First-principles data

Calculations on an O atom (bonded to 3 In and 1 Ga; 2.72 Å from the defect) at an O vacancy (charge +2; the missing O was bonded to 2 Ga and 3 Zn; nearest metals Zn at 2.1 Å, Ga at 2.2 Å, Zn at 2.4 Å, Zn at 2.4 Å and Ga at 2.8 Å) in amorphous InGaZnO4 of low density (5.53 g/cm³) with HSE06 on r²SCAN geometries (remark: such values missed their lab check; a learned potential made the glass; includes a lasting rearrangement of the glass) yield a ¹⁷O quadrupole coupling C_Q (eQV_zz/h) of -3.10 MHz. With r²SCAN with semicore states, we obtain for an O atom (bonded to 2 In and 1 Ga at 1.81 to 2.13 Å) in amorphous oxide with a metal composition of In:Ga:Zn = 2:1:2 (defect-free, melt-quenched sample 4) (remark: such values missed their lab check; a learned potential made the glass) a ¹⁷O quadrupole coupling C_Q (eQV_zz/h) of 5.34 MHz. Calculations on an O atom (bonded to 4 In; 3.76 Å from the defect) at an O vacancy holding two H (charge +2; as one H on metal and a hydroxyl; the missing O was bonded to 4 In; nearest metals In at 2.0 Å, In at 2.1 Å, In at 2.7 Å, In at 2.8 Å and In at 3.8 Å) in non-crystalline In2O3 with DFT (r2SCAN) (remark: such values missed their lab check; a learned potential made the glass) yield a ¹⁷O quadrupole coupling C_Q (eQV_zz/h) of -2.98 MHz and a ηQ of 0.34. With DFT (r2SCAN), we obtain for an O atom (bonded to 2 Ga and 1 Zn; 2.77 Å from the defect) at an O vacancy (charge 0; the missing O was bonded to 2 Ga and 2 Zn; nearest metals Zn at 1.6 Å, Ga at 1.6 Å, Zn at 2.2 Å, Ga at 2.3 Å and Ga at 3.2 Å) in amorphous gallium zinc oxide with an atomic Ga:Zn ratio of 5:1 (remark: such values missed their lab check; a learned potential made the glass) a ¹⁷O quadrupole coupling C_Q (eQV_zz/h) of 5.70 MHz and a ηQ of 0.63. With LAK on r²SCAN geometries, we obtain for an O atom (bonded to 2 Ga and 1 Zn; 3.14 Å from the defect) at an O vacancy (charge 0; the missing O was bonded to 3 Ga; nearest metals Ga at 1.5 Å, Ga at 1.7 Å, Ga at 2.6 Å, Ga at 3.4 Å and Zn at 3.4 Å) in amorphous oxide with a metal composition of In:Ga:Zn = 1:2:1 (remark: such values missed their lab check; a learned potential made the glass) a ¹⁷O quadrupole coupling C_Q (eQV_zz/h) of -4.37 MHz.